Simulation summary

| Formula | Space group | System | Theory | Remark | Result |
|---|---|---|---|---|---|
| InGa6AlN8 | P3m1, #156 | v_Ga^{0} (site 2 of 6), 48-atom cell | PBEsol | doubtful: the moment doesn't fit the electron count, so bands are partly filled on this k-mesh | net spin moment of the cell 2.53 μB; largest spin moment on one atom 0.486 μB |
| Al4AsSb3 | P3m1, #156 | Al_As^{0}, 72-atom cell | PBEsol | doubtful: the moment doesn't fit the electron count, so bands are partly filled on this k-mesh | net spin moment of the cell 1.215 μB; largest spin moment on one atom 0.162 μB |
| CdO | Fm-3m | (001) surface, 16.5 Å film | SOGGA | doubtful | work function 4.9 eV |
| VWGeSi3 | Amm2 | - | MACE-MPA-0 (machine-learned potential) | - | shear modulus (Hill average) 143.6 GPa; Young's modulus (Hill average) 347.0 GPa; Poisson's ratio (Hill average) 0.208; longitudinal speed of sound in a polycrystal 6.983 km/s; transverse speed of sound in a polycrystal 4.239 km/s; elastic Debye temperature 584.7 K |
| (010)-oriented SnZnO2 surface | Pm, #6 | 5.1 Å film | HSE06 | - | electron affinity 3.2 eV |
| Zr3Ta4C7 | P1, #1 | v_C^{0} (site 3 of 7), 42-atom cell, from the pure elements | PBEsol | - | defect formation energy 0.5 eV |
| Nb8V | I4/mmm, #139 | - | r²SCAN | - | density of states within about 0.4 eV of the Fermi level 1.394 states/eV per atom |
| cubic TiC | - | Ce_Ti, 1 in 16 | SCAN | - | density of states within about 0.4 eV of the Fermi level 0.169 states/eV per atom |
| Cr2Co3Ni3 | Pmmm, #47 | - | r²SCAN | - | density of states within about 0.4 eV of the Fermi level 1.190 states/eV per atom; spin polarisation near the Fermi level 23.85 %; largest spin moment on one atom 2.204 μB |
| BiAt | C2/m | Te substituting for Bi (5-fold site), 1 in 12 | rVV10 | doubtful | substitution energy 0.9 eV |
| Ga2SeS | R3m, #160 | Se_Ga^{0} (next to 1 Ga and 3 Se), 28-atom cell | LDA | - | net spin moment of the cell 0.963 μB; largest spin moment on one atom 0.149 μB |
| CuCo2As2O8 | P-1, #2 | - | r²SCAN+rVV10 | - | largest spin moment on one atom 2.638 μB |
| HgZnTe2 | P3m1, #156 | Cl_Te (next to 4 Hg), 1 in 16 | r²SCAN | - | computed widest gap near the Fermi level 0.238 eV; computed gap between filled and empty levels 0.000 eV |
| BaIrNiAs2 | I-4m2, #119 | - | vdW-DF-C09 | - | density of states within about 0.4 eV of the Fermi level 0.830 states/eV per atom |
| MgGaAlO4 | Imma | - | vdW-DF-cx | - | volume 10 Å³/atom |
| SrCaRuH6 | F-43m, #216 | - | HSE06 | - | volume 11 Å³/atom |